{"compound": "α-cristobalite SiO2(101) with 4.9 single silanols per nm²", "system": "band of the wag of CH2 bonded to C and Mo (mixed with the rock of CH3 bonded to C; one mode per cell) at the reacting site after the step O-MoCl4* + AlEt3 → O-MoEtCl3* + AlEt2Cl (earlier: MoCl5 binds at O-H and loses Cl as HCl), 1.6 nm² cell", "method": "GGA-PBEsol", "remark": "such values missed their lab check in r2SCAN+rVV10; another conformer than in r2SCAN+rVV10; the product may have lower forms", "harmonic vibrational frequency [cm^-1]": 1116}